First-principles data

## SnZr2Y (110) surface [#225]
r²SCAN results
remark: perhaps lowered by a distortion
γ_surf: 1.06 J m-2

## Rh3Hf (100) surface [#221]
r²SCAN results
γ_surf: 2.56 J m-2

## CuHf2Ge4 (150) surface [#63]
r2SCAN+rVV10 results
γ_surf: 1.79 J m-2

## Cu3AsO4 (111) surface [#121]
r²SCAN results
remark: perhaps lowered by a distortion
γ_surf: 0.07 J m-2

## PbGeO3 (0001) surface [#148]
r²SCAN results
γ_surf: 0.36 J m-2

## Zn2CdMgS4 (230) surface [#7]
r²SCAN results
γ_surf: 0.51 J m-2

## Sn2Ni2Pr (116) surface [#139], non-spin-polarized
r2SCAN+rVV10 results
γ_surf: 1.25 J m-2

## MgTe (110) surface [#216]
r²SCAN results
γ_surf: 0.38 J m-2